DFT results

Calculations on FeCo2Pt2 in I4/mmm with DFT (PBEsol) yield a density of states within about 0.2 eV of the Fermi energy of 0.923 states/eV per atom, a spin polarization P close to the Fermi level of -54.06 % and a maximum atom-resolved spin moment of 2.754 Bohr magnetons.
Calculations on CuO in P42/mmc (+1.2% uniaxial strain along [001]) with DFT-LDA yield a density of states within about 0.2 eV of the Fermi energy of 0.537 states/eV per atom, a mean Fermi velocity ⟨vF⟩ of 3.108 10⁵ m/s, an energy difference ΔE with respect to the unstrained lattice of 1.168 meV/atom and a uniaxial stress (+ tensile, − compressive) of 2.953 GPa.
With DFT (PBE), we obtain for TiZn2Ge in P4/mmm a density of states within about 0.2 eV of the Fermi energy of 0.367 states/eV per atom and a mean Fermi velocity ⟨vF⟩ of 5.748 10⁵ m/s.
With r2SCAN meta-GGA, we obtain for CoNi2Cu in P-6m2 (constrained to the CoAg2Cu lattice) a density of states within about 0.2 eV of the Fermi energy of 1.224 states/eV per atom, a mean Fermi velocity ⟨vF⟩ of 3.066 10⁵ m/s, a spin polarization P close to the Fermi level of -72.45 % and a maximum atom-resolved spin moment of 2.159 Bohr magnetons.